{"formula": "Si-terminated HfSi(210) (lattice constants b < c < a) with adsorbed SiF3", "xc": "RPBE//rev-vdW-DF2", "remark": "the same calculation in rev-vdW-DF2 missed its lab check", "E_f [HF(g)/SiH4(g)/H2(g) reference] [eV]": -3.72}
{"formula": "a-SiO2 capped with 2.1 trimethylsiloxy and 2.1 OH groups per nm²", "case": "C atom (in C5H10O2; bonded to 2 O and C, and to C of the surface) of reacted tBuCOOH (turned into C6H13O2 (with CH3 from the slab, on Si)), coverage 0.69 per nm²", "xc": "r2SCAN+rVV10", "remark": "one small patch, and a learned potential made the glass; the surface is metastable, as it has a lower form; other products may be lower", "shortest C-O bond distance [Å]": 1.41, "length of the longest carbon–oxygen bond [Å]": 1.42, "carbon–carbon bond length [Å]": 1.55, "C–C bond distance to the substrate surface [Å]": 1.52, "height above the topmost non-hydrogen atom of the adsorbate-free surface [Å]": -0.2}
{"formula": "hexagonal La2O3 with a bare (0001) surface", "case": "surface O atom (bonded to 4 La; 1.0 Å below the adsorbate-free surface's top heavy atom) beside reacted acetylacetone (enol) (split into C5H7O2 (on La) and H (on O)), coverage 0.83 per nm²", "xc": "r2SCAN+rVV10", "remark": "other products may be lower", "shortest O-La bond distance [Å]": 2.34, "length of the longest oxygen–lanthanum bond [Å]": 2.57}
{"formula": "Si dangling bond (backed by two C and one N) with added NH2 near the interface of nitrided SiO2 on 4H-SiC(11-20)", "case": "0.7 Å into the 4H-SiC from interface 2", "xc": "DFT-r2SCAN", "remark": "one site in one model; the site was built around H, so may be tight; a lower structure may be missing; its depth differs with its charge; not checked against measurements", "passivation reaction energy (negative if exothermic) exchanging atoms with N2 molecules and H2 molecules (Fermi level at mid-gap of 4H-SiC) [eV]": -2.79, "passivation reaction energy (negative if exothermic) from NH3, releasing 1/2 H2, Fermi level at mid-gap of 4H-SiC [eV]": -1.80}
{"formula": "HF2⁻-mediated Ge–Si bond scission in the SiGe model cluster GeH2(SiH3)-SiH3 in water", "case": "2 further explicit waters, etchant at 1 mol/L, direct path with no adduct", "xc": "PBE0-D3(BJ)/SMD//B3LYP-D4", "remark": "this method missed its lab check; ωB97M-V's barriers for Ge and SiGe are far above those from measured etch rates", "Gibbs free energy barrier at 25 °C (largest rise from the reactants or any preceding minimum) [kJ/mol]": 161.8, "log10 of the per-bond transition state theory rate in s⁻¹ at 25 °C in 1 M etchant": -15.6}
{"formula": "cubic Y2O3", "case": "complex formed by Si at the Y position and Si at the Y position, charge +1, spin 1/2, on the Y site with 6 O at a mean 2.28 Å and the Y site with 6 O at a mean 2.28 Å, about C1 symmetry, nucleus: O with 4 Y at 2.24 to 2.29 Å, 4.23 Å from the atom with the most spin", "xc": "DFT-HSE06", "remark": "this charge is never the stable one", "p-orbital spin population in the atom's PAW sphere [electrons]": 0.012}
{"formula": "clean Si(100)-p(2×2) asymmetric-dimer surface after addition of 13.5 F/nm²", "case": "one impact of a neutral 15 eV Ar atom, incident along the normal, aimed at a point 0.1 Å from the middle of the widest gap between the top atoms, on a line that passes 1.44 Å from F 0.5 Å below the top and 0.89 Å from Si 3.5 Å below the top, slab at 0 K, depths below the host's highest atom, negative above it", "xc": "r2SCAN molecular dynamics", "remark": "one trajectory, not a mean", "potential energy change ΔV at 1.3 fs along the trajectory [eV]": -0.02, "potential energy change ΔV at 8.9 fs along the trajectory [eV]": 0.00, "potential energy change ΔV at 16.6 fs along the trajectory [eV]": 0.22, "potential energy change ΔV at 24.3 fs along the trajectory [eV]": 1.18, "potential energy change ΔV at 32.6 fs along the trajectory [eV]": 2.74, "potential energy change ΔV at 41.7 fs along the trajectory [eV]": 2.24}
{"formula": "Sb_4/1T-PtSe2 (monolayer)", "case": "unreacted with the surface", "xc": "r2SCAN+rVV10", "remark": "this method missed its lab check", "energy difference between heaped or upright and flat-lying structures (former minus latter) [eV]": -1.57}
{"formula": "OH-terminated 4H-SiC(0001) (one OH per surface Si atom)", "case": "F atom (in CHF2; bonded to C; one of 2 alike) of reacted CF2 (turned into CHF2 (with H from the slab, on O)), coverage 1.02 per nm²", "xc": "r2SCAN+rVV10", "remark": "an idealized termination; other products may be lower", "length of the F–C bond [Å]": 1.36, "height above the topmost non-hydrogen atom of the adsorbate-free surface [Å]": 1.9}
{"formula": "amorphous In-Ga-Zn oxide (In:Ga:Zn = 1:4:1)", "case": "Ga atom (neighbours O at 1.86, 1.88, 1.90, 2.05 and 2.10 Å; nearest metal Zn at 3.08 Å; 4.56 Å from the defect) at an O vacancy with one H 3.7 Å away (charge 0; as H on metal; the missing O was bonded to 3 Ga; the metals nearest to the vacant site are Ga at 1.5 Å, Zn at 2.1 Å, Ga at 2.6 Å, Ga at 3.1 Å and In at 4.0 Å)", "xc": "LAK on r2SCAN geometries", "remark": "a learned potential made the glass; this form is never the stable one in HSE06", "s-orbital spin population in the atom's PAW sphere [electrons]": 0.001, "p-orbital spin population in the atom's PAW sphere [electrons]": 0.001, "d spin density integrated over the atom's PAW sphere [electrons]": 0.001}
{"formula": "H2O* → OH* + H* on Cp-precovered Mo(321) (2.4 Cp/nm²)", "case": "1.67 nm² cell", "xc": "harmonic transition-state theory on r2SCAN+rVV10//rev-vdW-DF2", "remark": "the same calculation in rev-vdW-DF2 missed its lab check on clean surfaces' barriers; the layer rearranges into a lower form than its reference; the layer has a lower arrangement that the search missed", "log10 of the site-normalized backward rate constant in s⁻¹ at unit coverages, 300 °C": -5.9}
{"formula": "B1 MgO", "case": "complex formed by N at the O position and a missing Mg atom, charge 0, spin 1/2, about Cs symmetry, nucleus: O with 6 Mg at 1.96 to 2.16 Å, 3.24 Å from the atom with the most spin", "xc": "DD-PBE0 on HSE06 geometries", "remark": "this charge is never the stable one", "isotropic ¹⁷O hyperfine constant A_iso [MHz]": -3.72, "axial component of the ¹⁷O hyperfine tensor, (A∥ − A_iso)/2 [MHz]": -2.02, "¹⁷O nuclear quadrupole coupling e²Qq/h [MHz]": -0.50, "Voronoi spin population of the atom [electrons]": 0.011}
{"formula": "In-Ga-Zn oxide (amorphous, 1:3:2 metal atomic ratio)", "case": "O atom (bonded to 1 Ga and 3 Zn; 2.90 Å from the defect) at an O vacancy holding one H (charge +1; as H on metal; the missing O was bonded to 2 Ga and 2 Zn; nearest metals Zn at 1.7 Å, Ga at 1.9 Å, Ga at 2.3 Å, Zn at 2.4 Å and Ga at 3.4 Å)", "xc": "DFT-r2SCAN", "remark": "not checked against measurements; a learned potential made the glass; without the cell's charged background, about 0.2 eV higher per unit of positive charge; with the core hole its sign may differ", "initial-state ΔBE(O 1s) vs. the O mean in the defect-free film [eV]": 0.18, "ΔEB(O 1s, initial state) with respect to the same site in the defect-free cell [eV]": -0.12}
{"formula": "diamond-cubic Ge", "case": "complex formed by Sb at a substitutional site and O in an interstitial position, at the measured lattice, charge +1, C1 symmetry, atom: the defect's O, with 2 Ge as neighbours", "xc": "DFT-r2SCAN", "Ge–O–Ge valence angle [degrees]": 133}
{"formula": "a single Pd adatom on bare NiSi(010), in the setting Pnma, whose b is the shortest axis", "xc": "RPBE", "remark": "the same calculation in r2SCAN+rVV10 missed its lab check on barriers; the thin slab distorts; the surface is metastable, as it has a lower form", "hopping diffusion barrier along the second easiest direction [eV]": 1.479}
{"formula": "clean In0.5Ga0.5As(110)", "case": "etch step *InCl2 + Cl2(g) → *InCl2-Cl + Cl (on 1 As and 1 In), where Cl is shared with In (Cl2 splitting its Cl-Cl bond; once the site has reacted with 2 Cl2), 1.46 nm² cell", "xc": "HSE06-D3(BJ)//r2SCAN+rVV10", "remark": "not checked against measurements; the alloy is an ordered stand-in", "energy of the lowest-lying product found for the same dissociation relative to the separated reactants (connectivity may differ from that written) [eV]": -2.70}
{"formula": "amorphous gallium-zinc oxide (1:2 Ga:Zn)", "case": "O atom (bonded to 1 Ga and 3 Zn; 3.59 Å from the defect) at interstitial H (charge -1; as H on metal; nearest metals Ga at 1.5 Å, Ga at 2.6 Å, Zn at 2.9 Å, Zn at 3.0 Å and Ga at 3.1 Å)", "xc": "DFT-r2SCAN", "remark": "such values missed their lab check; a learned potential made the glass; usually not the lowest form at this charge; includes a lasting rearrangement of the glass", "¹⁷O C_Q [MHz]": -2.64, "electric field gradient asymmetry parameter": 0.35}
{"formula": "amorphous In-Ga-Zn oxide (In:Ga:Zn = 3:1:1)", "case": "O atom (bonded to 2 In and 1 Ga; 3.39 Å from the defect) at interstitial H (charge +1; as a hydroxyl; nearest metals In at 2.6 Å, Ga at 2.7 Å, In at 2.7 Å, In at 2.9 Å and In at 3.0 Å)", "xc": "HSE06 on r2SCAN geometries", "remark": "such values missed their lab check; a learned potential made the glass", "¹⁷O C_Q [MHz]": 2.41}
{"formula": "zinc-blende BAs", "case": "complex formed by C at the As position and Si at the B position, charge 0, C3v symmetry, local vibrational mode: the 7th highest of 9, 2-fold degenerate, in a phonon gap", "xc": "DFT-r2SCAN", "remark": "its lab check passed, but had no case like this", "¹²C→¹³C isotope shift of the harmonic frequency for the defect's C atom [cm⁻¹]": -1.7, "Δω_harm (²⁸Si→³⁰Si at defect Si) [cm⁻¹]": -7.6}
{"formula": "BN", "sg": "No. 216", "case": "complex formed by O at the N position and a missing B atom, charge -1, spin 1/2, about Cs symmetry, nucleus: B with 4 N at 1.47 to 1.59 Å, 3.06 Å from the atom with the most spin, mean of 2 alike", "xc": "DFT-HSE06", "remark": "in a test radical the isotropic part was over 25% off the all-electron value", "a_iso(¹¹B) [MHz]": -3.59, "dipolar hyperfine coupling T of ¹¹B (A∥ = a_iso + 2T) [MHz]": 0.74}
{"formula": "reaction SiH2I2* → SiHI2* + H* on Si-terminated PtSi(011) (axes b < a < c) precovered with 3.8 CH2CHCH2 per nm²", "case": "1.58 nm² cell", "xc": "rev-vdW-DF2", "remark": "the barrier may be too high, as the path starts above the reactants' lowest state; the layer rearranges into a higher form than its reference, and a lower one may exist", "Si-H separation at the saddle point for the dissociating bond [Å]": 1.72, "ν_imag of the transition state (magnitude, slab frozen) [cm⁻¹]": 419, "net QTAIM charge on the adsorbate in the transition state [e]": -0.21, "ZPVE correction to the forward barrier height [eV]": -0.13}
{"formula": "clean Rh(111) surface", "case": "band of the twist of NH2 bonded to N and Rh (mixed with the rock of NH2 bonded to N and Rh; one mode per cell) at the reacting site after the step N2H4 → NHNH2* + H* (N2H4 dissociates at a bond to H), 1.0 nm² cell", "xc": "DFT-PBEsol", "remark": "not checked against measurements; the product may have lower forms", "per-cell infrared absorption intensity for light polarized normal to the surface [km/mol]": 0.0}
{"formula": "clean Al(111) surface after addition of 4.8 Br/nm²", "case": "recoil ejection of Br from the surface, kick along the outward normal to the Br atom, which has 1 Br-Al bond to the surface and is outermost, 0.83 nm² cell at 0 K, one trajectory after a recoil of 3.912 eV", "xc": "r2SCAN molecular dynamics", "potential energy change ΔV at 16.99 fs along the trajectory [eV]": 0.26, "potential energy change ΔV at 36.05 fs along the trajectory [eV]": 0.63, "potential energy change ΔV at 57.65 fs along the trajectory [eV]": 0.93, "potential energy change ΔV at 81.03 fs along the trajectory [eV]": 1.43, "potential energy change ΔV at 108.3 fs along the trajectory [eV]": 1.86, "potential energy change ΔV at 143.36 fs along the trajectory [eV]": 2.28}
{"formula": "inward diffusion of Cl at the Si-terminated TaSi2(10-12) surface", "case": "1.0 Cl atoms/nm², from its most stable site on the surface to that up to 2.15 Å deep", "xc": "rev-vdW-DF2", "remark": "not checked against measurements; a host atom moved far off its site; the saddle leads to a state with a displaced host atom", "effective barrier for the overall process, ZPE not included [eV]": 6.80, "zero-point energy correction to the barrier [eV]": 0, "attempt frequency ν0 (T = 300 °C) [s⁻¹]": 2.6e+12}